Computed values

Ti8Si5C (I-4) by r²SCAN → volume per atom 14.7 A^3/atom
YPtP (P-6m2) by PET-OMAD-S (machine-learned potential) → volume per atom 18.6 A^3/atom
Ti4TaV3Mn2 (Amm2), [100] axis strained uniaxially by +3% by r²SCAN → wavenumber of the lowest-lying optical phonon at the Brillouin zone centre (negative if imaginary) 78.39 cm-1
TlCu2InCl6 (R-3), at 1 GPa by vdW-DF-cx (remark: doubtful: it relaxed to a cell whose proportions differ from the given one's by over 8%) → calculated direct gap Eg,dir 1.523 eV